BaCd2P2 (P-3m1) / r²SCAN / shear modulus 35 GPa / Young's modulus 87 GPa
GdNb$_3$WC$_5$ (#160) / r²SCAN / shear modulus 188 GPa / Young's modulus 460 GPa
Cs$_2$MnFe(CN)$_6$ (#225) / r2SCAN+rVV10 / shear modulus 14 GPa / Young's modulus 39 GPa
VMoB2 (Amm2) / r²SCAN / shear modulus 224 GPa / Young's modulus 542 GPa
Pt5Sn (P-3m1) / GGA-PBE / shear modulus 52 GPa / Young's modulus 144 GPa
β-SbO$_2$, nonmagnetic calculation / r²SCAN / shear modulus 74.7 GPa / Young's modulus 181 GPa
LiTc (#187) / r²SCAN / shear modulus 47 GPa / Young's modulus 125 GPa
NaO$_3$ (#44) / r²SCAN / shear modulus 12 GPa / Young's modulus 33 GPa
LuCuS$_2$ (#156) / r²SCAN / shear modulus 40 GPa / Young's modulus 103 GPa
NbMn$_2$As (#225) / GGA-PBE / shear modulus 69 GPa / Young's modulus 187 GPa
ScCu4B (R3m) / r²SCAN / shear modulus 70 GPa / Young's modulus 182 GPa
Ca$_2$PbS$_3$ (#164) / r²SCAN / shear modulus 38 GPa / Young's modulus 94 GPa